Task: estimate the DFT (PBEsol) result for the neutral V<sub>La</sub> defect (next to 4 Br and 2 Cl) in La<sub>4</sub>Br<sub>5</sub>Cl (C2/m) (30-atom cell, chemical potentials of the pure elements).
Answer: defect formation energy 0.57 eV

Task: estimate the r2SCAN+D3(BJ) result for TiRhCuAl (F-43m).
Answer: density of electronic states g(E) within roughly 0.4 eV on either side of the Fermi level 0.650 states/eV per atom

Task: estimate the r2SCAN meta-GGA result for a neutral Cr interstitial in Li2CrCl4 (C2/c) (28-atom cell) (remark: not the ground state).
Answer: cell spin magnetic moment 22 Bohr magnetons and maximum site-projected spin moment 4.027 Bohr magnetons

Task: estimate the GW (G0W0 from r2SCAN) result for Ga4NPAs2 (P-4m2).
Answer: calculated widest DOS gap near the Fermi level E<sub>F</sub> 0.574 eV and calculated highest occupied to lowest unoccupied eigenvalue gap 0.574 eV

Q: What does MS1 give for the neutral V<sub>O</sub> defect (next to 1 Nb and 1 Ti) in K<sub>3</sub>TiNb<sub>2</sub>O<sub>9</sub> (P-3m1) (30-atom cell, chemical potentials of the pure elements) (remark: doubtful: it includes the strain energy of another functional's geometry)?
A: The defect formation energy is -0.36 eV.

Q: What does OFR2 give for the neutral V<sub>Ag</sub> defect (site 1 of 4) in Ag<sub>5</sub>Al<sub>3</sub> (P-4m2) (32-atom supercell, Ag-rich conditions) (remark: doubtful: it includes the strain energy of another functional's geometry)?
A: The defect formation energy is 0.76 eV.

Q: What does r2SCAN+rVV10 give for the neutral Hf<sub>Ni</sub> defect in HfNiGe<sub>2</sub> (P4/nmm) (32-atom cell, chemical potentials of the pure elements)?
A: The defect formation energy is 1.10 eV.

Task: estimate the MS-PBEl result for IrRh<sub>5</sub>Pt<sub>2</sub>Al<sub>8</sub> (Fmmm) (remark: doubtful: it includes the strain energy of another functional's geometry).
Answer: formation energy referenced to the Pmmm phases of Rh<sub>3</sub>PtAl<sub>4</sub> and Ir<sub>3</sub>PtAl<sub>4</sub> -3.242 meV atom⁻¹